Calculated properties

monoclinic ZrO2 [P21/c], threefold O site / HSE06 / minimum oxygen–zirconium separation r_min: 2.05 angstrom / radial force constant of the shortest O–Zr pair: 6.0 eV/Å² / d(O–Zr) for the 2nd closest Zr atom: 2.07 angstrom / bond-stretching force constant between oxygen and its 2nd closest zirconium atom: 5.3 eV/Å² / distance between O and its 3rd closest Zr neighbor: 2.16 angstrom / O–Zr stretching force constant for the 3rd nearest Zr atom: 2.8 eV/Å²